First-principles data

LDA gives Sc4BiTe4 (space group C2/m) (remark: doubtful: it includes the strain energy of another functional's geometry) a formation energy of -1.13 eV/atom.
r2SCAN predicts that CaCu2Sn (space group R-3m) has a formation energy of -0.26 eV/atom.
r2SCAN gives AgCu2Al2 (space group Cm) a formation energy of -0.10 eV/atom.
LDA gives Nb3IrRu2 (space group P4/mmm) a formation energy of -0.27 eV/atom.
LDA predicts that CoAsTe (space group Pmn21) (remark: doubtful: it includes the strain energy of another functional's geometry) has a formation energy of -0.28 eV/atom.
r2SCAN+rVV10 predicts that ScGeSbSe4 (space group R3m) has a formation energy of -0.82 eV/atom.
r2SCAN predicts that Au4Mg3In5 (space group P-43m) has a formation energy of -0.43 eV/atom.
PET-MAD-S 1.6 (machine-learned potential) predicts that MgRhPdZn (space group F-43m) has a formation energy of -0.59 eV/atom.
HSE06 gives Hg3SbI3 (space group Pm) a formation energy of -0.37 eV/atom.
mBEEF predicts that CdAlAsSe (space group R3m) has a formation energy of -0.65 eV/atom.
r2SCAN+D3(BJ) gives Cs2MgI2Cl2 (space group I4/mmm) a formation energy of -2.08 eV/atom.
SCAN+rVV10 predicts that Zr3MoSi2Ge2 (space group Pmm2) has a formation energy of -0.45 eV/atom.